Computed values

triclinic Zn3MgCdO5 in P1, +2.4% uniaxial strain along [010]
functional: hybrid DFT (HSE06)
longest O bond length in the first coordination shell: 2.201 Å
average strain perpendicular to the loading direction: -0.853 %

tetragonal CuAg5Ni4 in P4/mmm
functional: DFT (PBEsol)
remark: without LO-TO splitting
ω_max(Γ): 240 1/cm

trigonal ZrPt3TeSe7 in P3m1, at 0.5 GPa
functional: HSE06+D3(BJ)
electronic density of states near the Fermi level (within about 0.4 eV): 0.147 states/eV per atom

rhombohedral Zn2CdMgS4 in R3m
functional: TASK
effective mass of electrons: 0.26 m0

Ca4AgSnN2 in Amm2
functional: rSCAN
calculated electronic band gap: 0.0 eV

Cr2Pd3Pt3 in Fmmm, spins ferromagnetic
functional: hybrid DFT (HSE06)
electronic density of states near the Fermi level (within about 0.4 eV): 0.658 states/eV per atom
spin polarisation near the Fermi level: 34.37 %
maximum atom-resolved spin moment: 3.480 Bohr magnetons

PdRuF6 in P-3
functional: DFT (r2SCAN)
electronic density of states near the Fermi level (within about 0.4 eV): 0.356 states/eV per atom
maximum atom-resolved spin moment: 1.234 Bohr magnetons

tetragonal CuHf3 in P4/mmm
functional: AM05
calculated electronic band gap: 0.0 eV

FeN3O3Br in P63mc, at 1 GPa
functional: r2SCAN+rVV10
remark: doubtful
directionally averaged hole effective mass (harmonic mean): 2.830 m0

rhombohedral NiCo2Si2 in R3m
functional: PET-OMat-S (machine-learned potential)
atomic volume: 11 Å^3/atom

Sr2Ca2SbBiO in I4mm
functional: DD-r2SCANH
calculated smallest direct gap: 1.700 eV

orthorhombic SnZnCdO4 in Pmma, -3% uniaxial strain along [001]
functional: DFT (PBEsol)
strain energy Es: 4.247 meV per atom
σ_uniaxial (tensile > 0): -3.375 GPa

tetragonal Zn2OS in I-42d
functional: PET-MAD-S 1.6 (machine-learned potential)
softest optical mode frequency at q = 0 (negative if unstable): 101.3 1/cm

tetragonal ZnNiY2 in P4/mmm
functional: HISS
remark: without LO-TO splitting
ω_max(Γ): 176 1/cm

trigonal W3TiCN3 in P3m1
functional: MACE-MPA-0 (machine-learned potential)
softest optical mode frequency at q = 0 (negative if unstable): 33.68 1/cm

cubic InPd3 in Pm-3m, +1.6% uniaxial strain along [111]
functional: DFT (LDA)
electronic density of states near the Fermi level (within about 0.2 eV): 0.855 states/eV per atom
average Fermi velocity: 3.408 10⁵ m/s

tetragonal Ni3CoCa2P4 in P-4m2
functional: DFT (r2SCAN)
net magnetization: 0.2 Bohr magnetons per atom

trigonal Ga6P2AsSb3 in P3m1, on the lattice of Al6P2AsSb3
functional: DFT (PBEsol)
bulk modulus: 57 GPa

orthorhombic Ir4Cr4Mn in Imm2
functional: MACE-MPA-0 (machine-learned potential)
remark: not the ground state
Voigt–Reuss–Hill shear modulus: 127.2 GPa
modulus of elasticity (Hill average): 308.4 GPa
Poisson's ratio from the Hill-averaged bulk and shear moduli: 0.212
isotropic aggregate VP: 4.919 km s⁻¹
transverse sound velocity vt of the polycrystalline aggregate: 2.973 km s⁻¹
Debye temperature from elastic wave velocities: 413.7 K

tetragonal Ni4CoPtFe2 in P4/mmm
functional: DFT (LDA)
bulk modulus: 251 GPa

monoclinic Ca5O4Se in C2/m
functional: hybrid DFT (HSE06)
calculated smallest direct gap: 2.808 eV

monoclinic Mo2W3N5 in Cm, -1% biaxial strain in the (001) plane
functional: DFT (r2SCAN)
longest N bond length in the first coordination shell: 2.253 Å
ε⊥ (normal to the (001) plane): 0.977 %

monoclinic TiZr2HfN2 in Pm
functional: DFT (r2SCAN)
lattice parameter a: 5.276 Å
lattice constant b: 3.222 Å
length of lattice vector c: 5.286 Å
density: 8.076 g/cm^3
avg. NN distance rNN: 2.176 Å
conventional unit cell angle β: 91.84 °

rhombohedral FeLa2MgS6 in R-3
functional: DFT (PBEsol)
atomic volume: 20 Å^3/atom